Task: estimate the EAM (force field) result for Fe₄Pt₄Ni intermetallic (I4/mmm, No. 139).
Answer: isotropic shear modulus μ (Hill approximation) 50.66 GPa, aggregate Young's modulus Y (VRH) 140.3 GPa, c11 295.8 GPa, c12 124.7 GPa, c13 184.2 GPa and c33 242.2 GPa